Computed values

compound, space group, case, functional, remark, result
cubic Sc3HgN, "Pm-3m, cubic", -, r2SCAN+rVV10, -, B_0 124 GPa
HfGa, Pbcm, -, DFT-r2SCAN, -, formation energy from the elements -0.57 eV/atom
α-strontium metasilicate, -, -, DFT-HSE06, -, electron Fermi-surface complexity factor calculated with the HSE06 hybrid functional 1; minimum eigenvalue of the electron effective mass tensor at the HSE06 level 0.46 m_0; HSE06 electron effective mass along the heaviest direction 0.48 m_0; minimum vertical separation between the two lowest conduction bands near the CBM (HSE06) 1.41 eV; assured electron Fermi-surface complexity factor N_v*K* at the HSE06 level 1; assured electron DOS mass m_de calculated with the HSE06 hybrid functional 0.46 m_0
hexagonal Ag2Ga, "P-62m, hexagonal", -, DFT-r2SCAN, -, ρ_calc 9.42 g cm⁻³; signed distance to the hull of all other phases (positive above) 1 meV atom⁻¹; E_coh 2.87 eV/atom; DOS at E_F 0.31 per eV per atom
zinc-blende indium nitride, -, interstitial H atom (H_i), DFT-r2SCAN, -, binding energy of a single interstitial H atom -0.78 eV; relaxation volume of one H interstitial 7.5 Å3; Δμ_tot of the cell upon incorporation of a single H atom 0.00 μB
BeSnP2, I-42d, Ag on Be's site, "r2SCAN, against HSE06's band edges", -, depth of the donor charge transition level from the CBM 1.56 eV; acceptor ionization energy ΔE_A from the valence band edge 0.60 eV; energy separation between the deepest defect level and the nearest band edge 0.60 eV
orthorhombic TlV2SbO8, "Pnma, orthorhombic", (101) surface plane, DFT-r2SCAN, -, depth of the conduction band minimum below the vacuum level in semilocal DFT 4.02 eV; ionisation potential from a semi-local functional 7.49 eV
tetragonal ordered BeSn0.5Si0.5P2, "I-4, tetragonal", (114) surface plane, DFT-r2SCAN, may be polar, γ_surf 1.19 J m-2
hexagonal Sc10Sn3Te3, "P-62m, hexagonal", -, DFT-r2SCAN, -, average volume per atom 23.1 A^3/atom
tetragonal SrMg4Ag2, "P4_2/mnm, tetragonal", -, DFT-r2SCAN, -, average volume per atom 23.7 A^3/atom
orthorhombic Cs2ZrO(P2O7), "Pnma, orthorhombic", -, DFT-r2SCAN, -, ρ_calc 3.55 g cm⁻³; signed distance to the hull of all other phases (positive above) 110 meV atom⁻¹; E_coh 5.52 eV/atom
monoclinic Sr2Mg2P3, "C2/m, monoclinic", -, DFT-HSE06, -, calculated minimum direct band gap 1.21 eV